Task: estimate the DFT-r2SCAN result for Zr4VFe5 [P4/mmm].
Answer: real relative permittivity (n² − k²) at 633 nm 0.97 and imaginary dielectric function ε_2(633 nm) 23

Q: What does DFT-r2SCAN give for Sc3Ni3Zn8 [Immm]?
A: The real relative permittivity (n² − k²) at 633 nm is -11 and the imaginary dielectric function ε_2(633 nm) is 17.

Q: What does DFT-r2SCAN give for SrAlGe [P-6m2]?
A: The real relative permittivity (n² − k²) at 633 nm is 9.3 and the imaginary dielectric function ε_2(633 nm) is 6.3.

Task: estimate the DFT-r2SCAN result for LuCo2Ge2 [I4/mmm].
Answer: real relative permittivity (n² − k²) at 633 nm -0.44 and imaginary dielectric function ε_2(633 nm) 14

Q: What does DFT-r2SCAN give for Ba2InTeO6 [Fm-3m]?
A: The real relative permittivity (n² − k²) at 633 nm is 1.3 and the imaginary dielectric function ε_2(633 nm) is 1.4.

Q: What does DFT-r2SCAN give for ScCo4Zn8 [I4/mmm]?
A: The real relative permittivity (n² − k²) at 633 nm is -1.8 and the imaginary dielectric function ε_2(633 nm) is 20.

Task: estimate the DFT-r2SCAN result for TiNbGaAl [Pmmm].
Answer: real relative permittivity (n² − k²) at 633 nm -2.0 and imaginary dielectric function ε_2(633 nm) 16

Q: What does DFT-r2SCAN give for SrCa2Zn2Ga2 [R-3m]?
A: The real relative permittivity (n² − k²) at 633 nm is -7.8 and the imaginary dielectric function ε_2(633 nm) is 25.